DFT results

When the (11-20) surface plane of Sn<sub>5</sub>STe<sub>4</sub> (R-3m) (6.6 Å thick film) is calculated with r2SCAN meta-GGA (remark: doubtful: it includes the strain energy of another functional's geometry), the surface energy is 0.33 J/m2.
When the (100) surface plane of vanadium(III) oxide (C2/m) (14.9 Å thick film) is calculated with r2SCAN meta-GGA, the surface energy is 1.26 J/m2.